First-principles data

crystal, case, functional, remark, stable charge state at the a-InGa3Zn2O8 VBM [e]
"near-interface O vacancy with 2 N substituted for 2 O beside it, for amorphous HfO2 on amorphous InGa3Zn2O8", 0.7 Å into the a-InGa3Zn2O8 from interface 1, HISS, one site in one model; shallow levels aren't counted; involves a charge at which two N have bonded as N2 or its anion; the defect moves or rebonds away from this site; a nearby site is lower; a lower state of another sort isn't counted; includes a wider rearrangement of the stack; a more oxidized form may be more stable, 6